| Crystal | Space group | System | Functional | Remark | Result |
|---|---|---|---|---|---|
| dissociation of adsorbed HCOOH into adsorbed HCOO and H on Ru(0001) with 1.3 preadsorbed ethylbenzene molecules per nm² | - | 1.59 nm² cell, PhEt: ethylbenzene | optB88-vdW//rev-vdW-DF2 | the same calculation in rev-vdW-DF2 missed its lab check on clean surfaces' barriers | reaction barrier measured from the adsorbed reactant 0.21 eV; reverse activation barrier from the separately adsorbed products 1.45 eV |
| α-quartz SiO2 | P3221 | (As_Si–P_Si) defect complex, charge +1, spin 1/2, about C1 symmetry, nucleus: O with 1 Si at 1.65 Å and 1 As at 1.78 Å, 1.78 Å from the atom with the most spin | hybrid DFT (HSE06) | this charge is never the stable one | p-orbital spin population in the atom's PAW sphere 0.205 electrons |
| low-density non-crystalline InGaZnO4 (mass density 5.24 g/cm³) | - | In atom (bonded to 5 O; 3.95 Å from the defect) at an O vacancy holding one H (charge +1; as H on metal; the missing O was bonded to 2 Ga and 1 Zn; nearest metals Ga at 1.7 Å, Zn at 1.8 Å, Ga at 2.8 Å, Zn at 3.4 Å and Ga at 3.7 Å) | DFT (r2SCAN) | not checked against measurements; a learned potential made the glass; the structure isn't a minimum in HSE06; includes a lasting rearrangement of the glass; without the cell's charged background, about 0.2 eV higher per unit of positive charge; with the core hole its sign may differ | initial-state indium 1s core-electron binding energy minus its mean value in the film without defects -0.14 eV; initial-state chemical shift of the In 1s XPS binding energy from the same atom's defect-free value -0.02 eV |
| freestanding (100)-oriented brookite (Pbca) TiO2 film 6 cation layers thick | - | top and bottom surfaces each with 1 × (3 O removed, 2 N put in their place) per 28 Å² in-plane cell, indices in the 9.2 × 5.4 × 5.1 Å basis | r2SCAN+rVV10 | not checked against measurements | mean interplanar spacing of cation planes 1 and 2 over both film surfaces, indexed from each surface inwards 1.827 Å; mean interplanar spacing of cation planes 2 and 3 over both film surfaces, indexed from each surface inwards 2.275 Å; mean interplanar spacing of cation planes 3 and 4 over both film surfaces, indexed from each surface inwards 2.388 Å |
| the gas-phase reaction CH3C(CH2)NCH2 → CH2CNCH2 + CH3 | - | - | optB88-vdW//PBE0-D3(BJ) | not checked against measurements | enthalpy of reaction at 298 K 337.6 kJ/mol |
| monoclinic HfO2 | P21/c | (H_i–N_i) defect complex, spin magnetic moments of 1 and 0 μB in charge states +1 and 0, respectively, metastable in charge state +1 | DFT (r2SCAN) | one charge is never the lowest (negative U); this method missed its lab check | donor level (0/+1) above E_v 0.69 eV; donor ionization energy (0/+1) 3.90 eV |
| H monomer on Mo(110) | - | - | r2SCAN+rVV10 | not checked against measurements | adatom adsorption energy, E_ads = E(slab+atom) − E(slab) − E(atom) -3.141 eV |
| In-Zn-O in the amorphous phase (In:Zn at. ratio 1:3) | - | O atom (neighbours Zn at 1.96 Å (which has 4 O), Zn at 1.97 Å (4 O), Zn at 2.02 Å (5 O), Zn at 2.07 Å (5 O); 2.79 Å from the defect) at interstitial H (charge 0; as H on metal; nearest metals Zn at 1.7 Å, Zn at 1.8 Å, Zn at 2.5 Å, Zn at 2.8 Å and Zn at 2.8 Å) | DFT (r2SCAN) | a learned potential made the glass; the structure isn't a minimum in HSE06; this form is never the stable one in HSE06 | isotropic ¹⁷O hyperfine constant a_iso -15.0 MHz; ¹⁷O hyperfine principal value (smallest in magnitude) -2.5 MHz; intermediate-magnitude principal value of the ¹⁷O hyperfine tensor -2.6 MHz; largest-magnitude principal value of the ¹⁷O hyperfine tensor -39.8 MHz |
| copper interstitial in amorphous Na2Si2O5 | - | in charge state +1, mean value across supercells | RPA on r2SCAN's orbitals | not checked against measurements; a learned potential made the glass; a saddle is unconfirmed; a lower path may be missing; from 1 of 2 cells | correction to the r2SCAN barrier for migrating 10 Å from the lowest-energy site 0.00 eV |
| amorphous Si3N4 with 4.3 NH2 and 4.3 NH per nm² | - | reaction N-H* + HfCp(NMe2)3 → N-Hf(C5H5)(NMe2)2* + HNMe2 (HfCp(NMe2)3 = (cyclopentadienyl)tris(dimethylamido)hafnium) at a full inhibitor layer of 1,2,4-triazole (bound by triazole + NH2* → C2H2N3* + NH3; 3.4 per nm²), less one molecule per cell,, 1.16 nm² cell | rev-vdW-DF2//r2SCAN+rVV10 | not checked against measurements; its edge-sharing tetrahedra may be unusually reactive; one patch of a glass that a learned potential made; the slab has a lower form | reaction energy before product desorption, relative to the separated reactants 0.42 eV; reaction energy between isolated reactants and isolated products 0.24 eV |
| hydroxylated monoclinic ZrO2(-111), with 4.5 bridging OH per nm² | - | reaction Ru(tmm)(CO)3 → Ru(tmm)(CO)2* + CO (Ru(tmm)(CO)3 = tricarbonyl(trimethylenemethane)ruthenium) at a full inhibitor layer of trimethoxy(propyl)silane (bound by Si(nPr)(OMe)3 + H* → SiC5H13O2* + CH4O; 2.3 per nm²), 1.33 nm² cell | rev-vdW-DF2//r2SCAN+rVV10 | not checked against measurements; from a constrained structure, not a true saddle | transition-state energy referenced to the reactants at infinite separation 5.23 eV; surface reaction barrier starting from the adsorbed state 5.62 eV; E_TS(inhibited) − E_TS(uninhibited), each at its best site 4.31 eV |
| wurtzite ZnO | P63mc | N on O's site next to N on O's site, charge -1, spin 1/2, about Cs symmetry, nucleus: O with 4 Zn at 1.97 to 2.00 Å, 3.25 Å from the atom with the most spin, mean of 2 alike | hybrid DFT (HSE06) | - | Fermi contact hyperfine coupling a_iso of ¹⁷O -3.64 MHz; oxygen-17 anisotropic hyperfine constant b, defined by A∥ = a + 2b -2.61 MHz; ¹⁷O nuclear quadrupole coupling e²Qq/h 0.18 MHz; EFG asymmetry parameter η 0.74; N↑ − N↓ in the atom's Voronoi cell 0.014 electrons; spin-up minus spin-down s occupation in the atom's PAW sphere 0.001 electrons |
| hydrolysis of the B–F bond in [B(OH)3–F]⁻ by H2O in aqueous solution | - | 3 further explicit waters, in pure water, dissociative path | r2SCAN-D4/SMD//B3LYP-D4 | this method missed its lab check | ΔG‡(25 °C, largest rise from reactants or any earlier minimum) 38.4 kJ/mol; common logarithm of the transition-state theory (TST) rate per bond per second in pure water at 25 °C 6.1 |
| Si (Fd-3m) with Al on 0.781% of the Si sites (3.9×10²⁰ cm⁻³) | - | periodic array of neutral dopants, at the undoped r2SCAN lattice, no spin-orbit coupling | HSE06 on r2SCAN geometries | not checked against measurements | E_VBM − E_F 0.158 eV; conduction band minimum relative to the Fermi level 1.228 eV |
| the reaction SiH3N(CH3)2* → SiH2N(CH3)2* + H* on Si-terminated tetragonal MoSi2(112) precovered with 12.1 O per nm² | - | 1.24 nm² cell | harmonic transition-state theory on RPBE//rev-vdW-DF2 | the layer has a lower arrangement that the search missed; the surface itself rearranges; may include a further rebuilding of the surface; any barrier to entering the layer is left out; may be too fast, as any rise to the separated fragments isn't counted | log₁₀ of the reaction probability per gas-surface collision at 300 °C, without blocking by the layer -13.5 |
| an O vacancy near the interface of amorphous Al2O3 on amorphous InGaZn4O7 | - | 5.0 Å into the amorphous InGaZn4O7 from interface 2, at a site bonded to 1 Ga + 3 In + 1 Zn | hybrid DFT (HSE06) | one site in one model; not converged with the cell's size; a lower structure may be missing; this method missed its lab check | U_eff = E(q+1) + E(q−1) − 2E(q) at q = +1 -0.19 eV |